First-principles data

We ran DFT-r2SCAN on the (001) surface of orthorhombic MnNiGe in Pnma (ending in Mn over Ge) and found that its γ$_{surf}$ is 1.70 J/m².
When indium at the cadmium position ($\mathrm{In_{Cd}}$) in Cd$_4$MgSe$_5$ in No. 82 is calculated with DFT-HSE06, the trap level E$_t$ − E$_v$ (1+/0) is 1.92 eV and the trap depth E$_c$ − E$_t$ (1+/0) is 0.02 eV.
When sulfur at the fluorine position ($\mathrm{S_{F}}$) in lithium antimony hexafluoride in No. 148 is calculated with r2SCAN with HSE06 band edges (remark: further charges may be stable), the spectral width of the emission at T = 300 K (h⁺ capture, initial q = -1) is 0.70 eV.
When a (001)-oriented Sn$_4$Zn$_2$Ca$_3$ surface in No. 12 (top layer Ca, then ZnSn) is calculated with DFT-r2SCAN, the work function φ is 3.09 eV.
When a (112)-oriented SmZn2Al2 surface in I4/mmm, no. 139 (Zn termination above SmAl2) is calculated with DFT-r2SCAN, the γ$_{surf}$ is 1.28 J/m².
We ran DFT-r2SCAN on a (10$\bar{1}$1)-oriented Al$_3$RhNb$_2$ surface in No. 194 (top layer a half-occupied layer of Rh, then 2 Al) and found that its mean tensile surface stress (τ$_{11}$ + τ$_{22}$)/2 is 2.5 N/m.
We ran DFT-r2SCAN on a (101)-oriented V$_2$Sr$_3$H$_2$O$_5$ surface in No. 71 (top layer Sr, then O, from the bulk band edges) and found that its E$_{vac}$ − E$_{VBM}$ is 2.50 eV.
When a zinc vacancy ($\mathrm{V_{Zn}}$) in Zn$_2$Rb$_2$AsP in No. 187 (crystallographic site 1f, x/a = 2/3, y/b = 1/3, z/c = 0.5) is calculated with r2SCAN+rVV10 with HSE06 band edges (remark: further charges may be stable), the trap level E$_t$ − E$_v$ (1−/2−) is 1.15 eV and the trap depth E$_c$ − E$_t$ (1−/2−) is 0.03 eV.
When Se on P's site in Ag2P3 in C2/m (site 8j at 0.17 0.38 0.68) is calculated with r2SCAN with HSE06 band edges, the E$_{ZPL}$ (hole capture, initial charge 0) is 0.81 eV, the structural relaxation energy after a defect of charge 0 captures a hole is 0.25 eV, the average phonon energy for hole capture in charge state 0 is 23 meV, the ΔE$_b$ (classical, nonradiative hole capture, q = 0) is 0.30 eV, the luminescence band maximum for radiative capture of a hole by the defect with charge 0 is 0.55 eV and the spectral width of the emission at T = 300 K (h⁺ capture, initial q = 0) is 0.28 eV.
When a (101)-oriented In$_2$Cu$_4$TiSc surface in No. 123 (top layer a half-occupied layer of In, then Cu) is calculated with DFT-r2SCAN, the work function φ is 4.52 eV.
We ran DFT-r2SCAN on a neutral yttrium vacancy ($\mathrm{V_{Y}}$) in Ga$_2$Pd$_2$YLa in No. 164 (under yttrium-rich conditions) and found that its formation energy without structural relaxation is 3.55 eV and its change in total magnetization is 0.0 μ_B.
When a neutral silicon vacancy ($\mathrm{V_{Si}}$) in AlCoSi in No. 11 (under silicon-rich conditions) is calculated with DFT-r2SCAN (remark: ends as Co on Si's site beside a vacancy of Co), the formation energy without structural relaxation is 2.65 eV and the change in total magnetization is 0.0 μ_B.
When a hydrogen interstitial defect ($\mathrm{H_{i}}$) in silver tetrachloroaurate in No. 15 (Δμ at the growth limit of lowest defect ΔH$_f$) is calculated with r2SCAN+rVV10 with HSE06 band edges, the defect formation energy at the valence band maximum (q = +1) is -0.09 eV and the defect formation energy at the valence band maximum (q = -1) is 2.52 eV.
We ran r2SCAN+rVV10 with HSE06 band edges on a tellurium vacancy ($\mathrm{V_{Te}}$) in Zn$_3$Te$_2$Se in No. 9 (4a (0.39, 0.25, 0.64)) (remark: further charges may be stable) and found that its trap level E$_t$ − E$_v$ (2+/0) is 0.89 eV and its trap depth E$_c$ − E$_t$ (2+/0) is 1.34 eV.
We ran r2SCAN+rVV10 on the (111) surface of Y4CuTe2Se in P2/m (ending in Y over Y and CuTe2Se) and found that its mean tensile surface stress (τ$_{11}$ + τ$_{22}$)/2 is 1.2 N/m.
When the (100) surface of PdHfF6 in Fm-3m (ending in F over PdHfF4) is calculated with DFT-r2SCAN, the perpendicular relaxation of the outermost fluorine atoms away from the slab's central plane is -0.03 Å.
When a beryllium–sulfur defect pair ($\mathrm{Be_{C}}$–$\mathrm{S_{C}}$) in carbon in No. 227 is calculated with DFT-r2SCAN, the lowest energy found at a separation of 2.52 Å relative to the nearest-neighbor pair (charge state 0) is 1.66 eV, the lowest energy found at a separation of 2.95 Å relative to the nearest-neighbor pair (charge state 0) is 2.60 eV and the lowest energy found at a separation of 3.56 Å relative to the nearest-neighbor pair (charge state 0) is 3.13 eV.
We ran DFT-r2SCAN on a (11$\bar{2}$0)-oriented Rh$_4$Mg$_3$Sb surface in No. 166 (top layer Rh4Mg3Sb, then Rh4Mg3Sb) and found that its mean tensile surface stress (τ$_{11}$ + τ$_{22}$)/2 is 1.8 N/m.
We ran PBE0 on Ca on Hf's site next to Ta on Hf's site in monoclinic HfO2 in P21/c (remark: the host may rearrange around Ca_Hf–Ta_Hf(+1); the host may rearrange around Ca_Hf(0)) and found that its association energy (energy released on pairing) for ($\mathrm{Ca_{Hf}}$–$\mathrm{Ta_{Hf}}$)$^{1+}$ formed from $\mathrm{Ca_{Hf}}^{0}$ + $\mathrm{Ta_{Hf}}^{1+}$ is 0.13 eV.
When a (001)-oriented β-thorium diarsenide surface (top layer As, then Th) is calculated with DFT-r2SCAN, the mean tensile surface stress (τ$_{11}$ + τ$_{22}$)/2 is 2.4 N/m.
When a (101)-oriented CoFeCrGe surface in No. 44 (top layer a half-occupied layer of Fe, then Cr) is calculated with DFT-r2SCAN, the work function φ is 3.84 eV.
When N migration by the interstitial mechanism in MgO (rock-salt, charge +1, unpaired electrons: 2) is calculated with CCSD(T) embedded in RPA+ (remark: this method missed its lab check), the ΔE$_m$ for three-dimensional migration is 2.60 eV.
When a (001)-oriented AuAg$_3$Ca$_2$ surface in No. 8 (top layer CaAu, then Ag) is calculated with DFT-r2SCAN, the work function φ is 3.03 eV.
When the (103) surface of T′-La2CuO4 in I4/mmm (ending in half a plane of O over O and La) is calculated with DFT-r2SCAN, the perpendicular relaxation of the outermost oxygen atoms away from the slab's central plane is -0.53 Å.
When a random alloy of Zr0.5Y0.5Si in Cmcm is calculated with DFT-r2SCAN, the energy of mixing is 52.3 meV/atom, the Ω (regular solution model) is 0.418 eV per shared site, the ρ is 5.02 g/cm³ and the relative excess volume V^E/V$_{Vegard}$ is -0.4 %.
When Ta on W's site in Ba3W2O9 in R-3c is calculated with r2SCAN with HSE06 band edges (remark: further charges may be stable), the N$_{unpaired}$ (q = 0) is 1 and the N$_{unpaired}$ (q = -1) is 0.00.
When a niobium vacancy ($\mathrm{V_{Nb}}$) in NbMg$_2$N$_3$ in No. 15 is calculated with r2SCAN with HSE06 band edges (remark: further charges may be stable), the E$_{ZPL}$ (hole capture, initial charge -4) is 1.28 eV, the structural relaxation energy after a defect of charge -4 captures a hole is 0.40 eV, the average phonon energy for hole capture in charge state -4 is 60 meV, the lower bound on the HR factor for hole capture at charge -4 is 6.6, the ΔE$_b$ (classical, nonradiative hole capture, q = -4) is 0.48 eV and the luminescence band maximum for radiative capture of a hole by the defect with charge -4 is 0.88 eV.
We ran DFT-HSE06 on magnesium on the titanium site ($\mathrm{Mg_{Ti}}$) in geikielite (magnesium titanium trioxide) and found that its trap level E$_t$ − E$_v$ (1−/2−) is 1.43 eV and its trap depth E$_c$ − E$_t$ (1−/2−) is 3.88 eV.
We ran DFT-r2SCAN on a single B ↔ Sr site swap in strontium tetraborate in No. 31 (charge: 0) (remark: ends as another defect, in which an exchanged atom lies far from the site that it was given) and found that its site-exchange energy for two neighboring atoms is 7.59 eV.
When aluminum at the zinc position ($\mathrm{Al_{Zn}}$) in barium zinc diphosphate in No. 2 is calculated with r2SCAN with HSE06 band edges, the spectral width of the emission at T = 300 K (h⁺ capture, initial q = 0) is 0.87 eV.
When a (0001)-oriented SnRhZr surface in No. 189 (top layer Rh$_2$Sn$_3$, then Zr$_3$Rh and, on the other side, top layer Zr$_3$Rh, then Rh$_2$Sn$_3$) is calculated with DFT-r2SCAN, the mean surface energy γ is 1.83 J/m² and the mean direction-averaged surface stress (tensile positive) is 0.6 N/m.
When Ti on Si's site next to interstitial C in 4H-SiC in P63mc is calculated with DFT-r2SCAN, the metastable trap level E$_t$ − E$_v$ (2+/1+) is 0.64 eV and the metastable trap level E$_t$ − E$_v$ (1+/0) is 0.71 eV.